DFT results

r²SCAN on HSE06 geometries gives the Cu_Zn-Mg_Zn complex in ZnO (charge +1, spin 1, about C1 symmetry, nucleus: Cu with 4 O at 1.89 to 1.90 Å, part of the defect and with the most spin) (remark: transition-metal guests' couplings missed their lab check; the orbital term is left out, and may be large) a dipolar ⁶³Cu hyperfine coupling A_dip (A∥ = A_iso + 2A_dip) of 37.4 MHz.